Computed values

According to r2SCAN+rVV10 on rev-vdW-DF2 geometries, an ordered monolayer of the carboxylic acid C19H38O2 (R-COOH → RCOO* + ½ H2, R = octadecyl) on bare RuAl(110) surface (5.32 molecules per square nanometre, with 2 in the computational cell) (remark: this kind of calculation missed its lab check; r2SCAN+rVV10's magnetism here may be an artefact; such changes were mostly too negative) has a change in work function on coating of -1.65 eV.